{"formula": "KHg", "sg": "P-1", "case": "r2SCAN structure, axes a < b < c", "xc": "GGA-PBEsol", "mean Fermi velocity [×10⁵ m/s]": 5.36}
{"formula": "NiAs-type NbS", "case": "crystal structure from r2SCAN", "xc": "r²SCAN", "remark": "the lattice has imaginary phonons at 295 K in one or more functionals", "mean Fermi velocity [×10⁵ m/s]": 6.48}